formula & method & remark & standard deviation across defect sites of the +1/-1 thermodynamic transition level (non-hydride configurations excluded at charge -1) [eV] \\
\hline
interstitial H in amorphous In-Sb oxide (In:Sb = 5:1) & HSE06 (relaxed in HSE06) & a learned potential made the glass; not checked against measurements; the RPA puts such levels lower in energy & 0.10 \\